Computed values

Compound & System & Functional & Remark & Result \\
\hline
gaseous IrBr(CO) & name: bromo(carbonyl)iridium & PBE0-D3(BJ)//ωB97X-D3(BJ) & not checked against measurements & IE_v 9.32 eV; AIE 9.00 eV; VEA 3.04 eV; EA_adiab 3.20 eV; vertical detachment energy (VDE) of the anion 3.30 eV \\
gaseous BF(OH) & name: fluoro(hydroxo)boron & ωB97M-V//ωB97X-D3(BJ) & not checked against measurements & IE_v 9.20 eV; AIE 7.48 eV; VEA 0.54 eV; EA_adiab 0.86 eV; vertical detachment energy (VDE) of the anion 1.22 eV \\
gaseous Hf(MeCp)2Me(OMe) & name: methoxo(methyl)bis(methylcyclopentadienyl)hafnium & B2GP-PLYP-D3(BJ)//ωB97X-D3(BJ) & not checked against measurements & IE_v 7.92 eV; AIE 7.43 eV \\
gaseous SiBrI2 & name: bromodiiodosilyl radical & r2SCAN-D4//ωB97X-D3(BJ) & not checked against measurements & IE_v 8.20 eV; VEA 2.09 eV; EA_adiab 3.00 eV; vertical detachment energy (VDE) of the anion 3.49 eV \\
gaseous RuOBr2 & name: dibromooxoruthenium & PBE0-D3(BJ)//ωB97X-D3(BJ) & not checked against measurements; a ground state's spin is unsure & IE_v 9.40 eV; AIE 9.34 eV; VEA 2.73 eV; EA_adiab 3.00 eV \\
gaseous Si(NSi2H6) & name: (disilylamido)silicon & r2SCAN-D4//ωB97X-D3(BJ) & not checked against measurements & IE_v 6.87 eV; AIE 6.49 eV; VEA 0.76 eV; EA_adiab 1.08 eV; vertical detachment energy (VDE) of the anion 1.34 eV \\
gaseous Ni(N2) & name: (dinitrogen)nickel & B2GP-PLYP-D3(BJ)//ωB97X-D3(BJ) & not checked against measurements & IE_v 8.15 eV; AIE 7.95 eV; vertical detachment energy (VDE) of the anion as a loosely bound fragment complex 1.23 eV \\
gaseous B(CF3)Cl2 & name: dichloro(trifluoromethyl)borane & r2SCAN-D4//ωB97X-D3(BJ) & this method's mean absolute error is over its lab check's limit & IE_v 11.53 eV \\
gaseous Ga(OSiH3) & name: (siloxo)gallium & r2SCAN-D4//ωB97X-D3(BJ) & not checked against measurements & IE_v 9.86 eV; AIE 9.50 eV \\
gaseous Ni(CO)2(PH3) & name: dicarbonyl(phosphine)nickel & ωB97M-V//ωB97X-D3(BJ) & not checked against measurements; unsure, as CCSD(T) disagrees; the double hybrid and the other functionals disagree & IE_v 7.53 eV; AIE 6.89 eV \\
gaseous AlF3 & name: aluminium trifluoride & r2SCAN-D4//ωB97X-D3(BJ) & this method's mean absolute error is over its lab check's limit & IE_v 13.86 eV \\
gaseous FeCl2(CO) & name: carbonyldichloroiron & r2SCAN-D4//ωB97X-D3(BJ) & not checked against measurements & IE_v 9.30 eV; AIE 9.11 eV; VEA 1.79 eV; EA_adiab 2.79 eV; vertical detachment energy (VDE) of the anion 3.10 eV \\
gaseous GeMe3(NEt2) & name: (diethylamino)trimethylgermane & B2GP-PLYP-D3(BJ)//ωB97X-D3(BJ) & not checked against measurements & IE_v 7.50 eV; AIE 7.05 eV \\
gaseous GaMe2(acac) & name: (acetylacetonato)dimethylgallium & B2GP-PLYP-D3(BJ)//ωB97X-D3(BJ) & not checked against measurements & IE_v 8.60 eV; AIE 8.12 eV; EA_adiab 0.30 eV; vertical detachment energy (VDE) of the anion 0.63 eV \\
gaseous GeMe3(SiH3) & name: trimethyl(silyl)germane & PBE0-D3(BJ)//ωB97X-D3(BJ) & not checked against measurements & IE_v 9.25 eV; AIE 8.35 eV \\
gaseous CBrI2 & name: bromodiiodomethyl radical & CCSD(T)//ωB97X-D3(BJ) & not checked against measurements & IE_v 7.60 eV; VEA 1.25 eV; EA_adiab 2.44 eV; vertical detachment energy (VDE) of the anion 3.16 eV \\
gaseous AsH2(iPr) & name: isopropylarsine & PBE0-D3(BJ)//ωB97X-D3(BJ) & - & IE_v 9.12 eV; AIE 8.54 eV \\
gaseous H2NCH2CH2NH2 & name: ethylenediamine & ωB97M-V//ωB97X-D3(BJ) & - & IE_v 9.14 eV; AIE 8.02 eV \\
gaseous Li(O2CH) & name: (formato)lithium & ωB97M-V//ωB97X-D3(BJ) & not checked against measurements & IE_v 10.50 eV; IP_ad (cation rearranges during geometry optimization) 9.31 eV \\
gaseous GeCl2 & name: germanium dichloride & ωB97M-V//ωB97X-D3(BJ) & - & IE_v 10.46 eV \\
gaseous Hf(SiCl3)Cl3 & name: trichloro(trichlorosilyl)hafnium & B2GP-PLYP-D3(BJ)//ωB97X-D3(BJ) & not checked against measurements & IE_v 9.82 eV; IP_ad (cation rearranges during geometry optimization) 8.53 eV; VEA 1.44 eV; EA_adiab 1.88 eV; vertical detachment energy (VDE) of the anion 2.49 eV \\
gaseous InF3(thf) & name: trifluoro(tetrahydrofuran)indium & B2GP-PLYP-D3(BJ)//ωB97X-D3(BJ) & not checked against measurements & IE_v 11.61 eV; IP_ad (cation rearranges during geometry optimization) 9.64 eV; VEA 0.09 eV; EA (adiabatic, anion made up of loosely associated fragments) 1.47 eV; vertical detachment energy (VDE) of the anion as a loosely bound fragment complex 3.97 eV \\
gaseous SbF4 & name: antimony tetrafluoride & r2SCAN-D4//ωB97X-D3(BJ) & not checked against measurements & IE_v 11.32 eV; AIE 10.04 eV; VEA 3.46 eV; EA_adiab 4.46 eV; vertical detachment energy (VDE) of the anion 5.02 eV \\
gaseous PMe2(NEt2) & name: (diethylamino)dimethylphosphine & ωB97M-V//ωB97X-D3(BJ) & not checked against measurements & IE_v 7.97 eV; AIE 7.04 eV \\